Simulation summary

When the band of the antisymmetric N-C stretch of CH3 bonded to N (3 modes per cell) at the reacting site after the step N-H* + Hf(NMe2)4 → N-Hf(NMe2)3* + HNMe2 on β-Si3N4(10-10) with 4.5 NH2/nm² and 4.5 NH/nm² (1.3 nm² per periodic cell) is calculated with rev-vdW-DF2 (remark: not checked against measurements; the product may have lower forms), the IR intensity per cell with the field normal to the surface is 18 km/mol.
When the band of the Ge-H stretch of GeH bonded to three Ge (one mode per cell) beside the reacting site before the step SiH4(g) → SiH3* + H* (at two bonded surface atoms (bare Ge and bare Ge)) on H-terminated Ge(110) (apart from the reaction site) (1.4 nm² per periodic cell) is calculated with PBEsol (remark: not checked against measurements), the IR intensity per cell with the field normal to the surface is 14 km/mol.
We ran r2SCAN+rVV10 on the band of the antisymmetric La-O stretch of O bonded to Hf and three La (one mode per cell) at the reacting site after the step HfCl4 → HfCl3* + Cl* on adsorbate-free hexagonal La2O3(0001) (1.2 nm² per periodic cell) (remark: not checked against measurements; other bonds also changed, which the equation doesn't show; the product may have lower forms; less sure, as it couples to atoms that were held) and found that its IR intensity per cell with the field normal to the surface is 5.4 km/mol.
When the band of the bend of OH bonded to Si (mixed with the Si-O stretch of OH bonded to Si; motion of the slab's own bonds; 2 modes per cell) at the reacting site after the step O-Mo(NMe2)3* → O-MoH(NMe2)2* + MeN=CH2 (earlier: Mo(NMe2)4 binds at O-H and loses NMe2 as HNMe2) on alpha-cristobalite SiO2 (101) surface carrying 4.9 × 10¹⁴ single silanols/cm² (1.6 nm² per periodic cell) is calculated with rev-vdW-DF2 (remark: not checked against measurements; the product may have lower forms), the IR intensity per cell with the field normal to the surface is 33 km/mol.
When the band of the symmetric C-H stretch of CH3 bonded to N (3 modes per cell) at the reacting site after the step N-H* + Hf(NEtMe)4 → N-Hf(NEtMe)3* + HNEtMe on Si(100)-(2×1), with one NH2 and one H on each dimer, and every NH2 on the same side of the row (1.2 nm² cell) is calculated with rev-vdW-DF2 (remark: not checked against measurements; the product may have lower forms), the IR intensity per cell with the field normal to the surface is 93 km/mol.
When the band of the antisymmetric N-H stretch of hydrogen-bonded NH2 bonded to Al (one mode per cell) at the reacting site before the step N-H* + N-Hf(NH2)3* → (N)2Hf(NH2)2* + NH3 (earlier: HfCl4 binds at N-H and loses Cl as HCl, then NH3 replaces the grafted group's Cl with NH2, releasing HCl (three times)) on NH2/H-terminated AlN(10-10) (one NH2 on each surface Al, one H on each surface N) (0.9 nm² per periodic cell) is calculated with PBEsol (remark: not checked against measurements; another conformer than in r2SCAN+rVV10), the IR intensity per cell with the field normal to the surface is 0.2 km/mol.
We ran PBEsol on the band of the rock of CH3 bonded to Si (mixed with the antisymmetric Si-C stretch of CH3 bonded to Si; the 3rd highest in wavenumber of 3 such; one mode per cell) at the reacting site after the step SiMe2(NMe2)2 → SiMe2(NMe2)* + NMe2* on adsorbate-free (-111) face of monoclinic-phase HfO2 (1.3 nm² per periodic cell) (remark: not checked against measurements; the product may have lower forms) and found that its IR intensity per cell with the field normal to the surface is 0.0 km/mol.
When the band of the bend of OH bonded to three Ti (mixed with the symmetric Ti-O stretch of O bonded to three Ti; the higher in wavenumber of 2 such; 3 modes per cell) on TiN(111) with a full layer of O where the next N would be and H on 1/3 of those O (0.9 nm² per periodic cell) is calculated with rev-vdW-DF2 (remark: not checked against measurements; an idealized termination), the IR intensity per cell with the field normal to the surface is 0.0 km/mol.
When the band of the O-H stretch of hydrogen-bonded OH bonded to In and Zr (one mode per cell) at the reacting site before the step O-ZrCl3* + H2O → O-ZrCl2(OH)* + HCl (earlier: ZrCl4 binds at O-H and loses Cl as HCl) on amorphous InGaZnO4 with 6.9 OH/nm² (1.2 nm² per periodic cell) is calculated with PBEsol (remark: not checked against measurements; one small patch, and a learned potential made the glass; other bonds also changed, which the equation doesn't show), the IR intensity per cell with the field normal to the surface is 530 km/mol.
When the band of the up-and-down vibration of H bonded to three Mo (mixed with the in-plane vibration of H bonded to three Mo; 2 modes per cell) at the reacting site after the step H2 → H* + H* (H2 dissociates at a bond to H) on Mo(110), with half a layer of O in threefold hollows (2×1) (1.1 nm² cell) is calculated with rev-vdW-DF2 (remark: not checked against measurements; the product may have lower forms), the IR intensity per cell with the field normal to the surface is 1.9 km/mol.
When the band of the C-H stretch of CH3 bonded to N (the lower in wavenumber of 2 such; 3 modes per cell) at the reacting site after the step Hf(NMe2)4 → Hf(NMe2)3* + NMe2* on Ir(111) (clean) (1.0 nm² per periodic cell) is calculated with rev-vdW-DF2 (remark: not checked against measurements; the product may have lower forms), the IR intensity per cell with the field normal to the surface is 1.5 km/mol.
We ran PBEsol on the band of the umbrella of CH3 bonded to Si (3 modes per cell) at the reacting site before the step O-SiMe3* + AlMe3 → O-AlMe2* + SiMe4 (earlier: SiMe3(NMe2) binds at O-H and loses NMe2 as HNMe2) on hydroxyl-terminated α-Al2O3(0001) (15.3 μ-OH/nm²) (1.4 nm² per periodic cell) (remark: not checked against measurements) and found that its IR intensity per cell with the field normal to the surface is 34 km/mol.
When the band of the symmetric Mo-O stretch of O bonded to Mo and Y (one mode per cell) at the reacting site after the step O-H* + MoO2Cl2 → O-MoO2Cl* + HCl on hydroxylated bixbyite Y2O3(111), with 3.1 bridging OH per nm² (1.9 nm² cell) is calculated with PBEsol (remark: not checked against measurements; the product may have lower forms), the IR intensity per cell with the field normal to the surface is 75 km/mol.
We ran PBEsol on the band of the bend of CH bonded to two C and Rh (the 5th highest in wavenumber of 6 such; 2 modes per cell) at the reacting site before the step C5H5* + H* → CpH (earlier: CpH dissociates at a bond to H) on Rh(111) (clean) (1.0 nm² per periodic cell) (remark: not checked against measurements) and found that its IR intensity per cell with the field normal to the surface is 0.1 km/mol.
We ran PBEsol on the band of the bend of NH bonded to Ga and Hf (one mode per cell) at the reacting site after the step N-H* + HfCl4 → N-HfCl3* + HCl on NH2/H-terminated GaN(10-10) (one NH2 on each surface Ga, one H on each surface N) (1.0 nm² per periodic cell) (remark: not checked against measurements; the product may have lower forms) and found that its IR intensity per cell with the field normal to the surface is 27 km/mol.
When the band of the antisymmetric N-C stretch of CH3 bonded to N (mixed with the rock of CH3 bonded to N; the higher in wavenumber of 2 such; one mode per cell) at the reacting site after the step SiMe3(NMe2) → SiMe3* + NMe2* on W(110) (clean) (1.1 nm² per periodic cell) is calculated with rev-vdW-DF2 (remark: not checked against measurements; the product may have lower forms), the IR intensity per cell with the field normal to the surface is 0.0 km/mol.